{"compound": "SnSi2", "space_group": "C2/m", "method": "DFT-PBE", "volume [Å³/atom]": 25.1}